| Compound | Symmetry | Case | Theory | Result |
|---|---|---|---|---|
| rock-salt zirconium(IV) carbide | Fm-3m | - | WC | electronic DOS g(EF) 0.155 states/eV per atom; average electron speed at the Fermi level 5.347 10⁵ m/s |
| D022-TiGa3 | I4/mmm | lattice fixed to that of TiAl3 | DFT (PBE) | near-Fermi-level density of states (DOS, window half-width ≈ 0.2 eV) 0.405 states/eV per atom; average electron speed at the Fermi level 4.999 10⁵ m/s |